Calculated properties

Calculations on the reaction O-H* + Ru(EtCp)(dmpd) → O-Ru(EtCp)* + Hdmpd (first ligand exchange; dmpd = 2,4-dimethylpentadienyl) on hydroxylated α-Al2O3(0001) with 15.3 bridging OH/nm² (1.37 nm² cell) with r2SCAN+rVV10 yield a new Ru-O bond length in the product of 2.08 Å.